Simulation summary

hydroxylated monoclinic HfO2(001), with 7.6 bridging OH per nm², surface Hf atom (bonded to 6 O, and to N of the adsorbate; 1.0 Å below the adsorbate-free surface's top heavy atom) beside reacted ZrCp(NMe2)3 (turned into C11H24N3Zr (with H from the slab, on Hf and O)), coverage 0.95 per nm²
functional: HSE06 ΔSCF on r2SCAN+rVV10 geometries
remark: its lab check passed, but had no case like this; its calibration, in a metal, may not carry over; other products may be lower; less sure for a transition metal in a compound
Hf 4f7/2 core ionization energy (relative to the vacuum level of the surface with no adsorbate, calibrated using one experimental peak): 21.56 eV